First-principles data

C<sub>28</sub>H<sub>22</sub>Br<sub>4</sub>O<sub>4</sub> (P-1) | r²SCAN + SOC | r²SCAN bandgap including SOC 0.90 eV